First-principles data

crystal, space group, theory, gap slope with pressure [meV/GPa], calculated gap slope with log volume [eV], calculated least direct gap slope with log volume [eV], hydrostatic bulk modulus [GPa]
InHf2(PO4)3, R-3c, r2SCAN, -2.2, 0.28, 0.28, 131